Compound	Symmetry	Theory	Result
KHg2GaS4	#23	r²SCAN+rVV10	mass density 5.25 g cm⁻³; signed distance to the hull of all other phases (positive above) 25 meV per atom; cohesive energy E_c 2.94 eV/atom
Hf3Zr3Os4Tl3	#107	r2SCAN meta-GGA	mass density 14.05 g cm⁻³; signed distance to the hull of all other phases (positive above) 95 meV per atom; cohesive energy E_c 6.17 eV/atom; N(E_F) 0.36 per eV per atom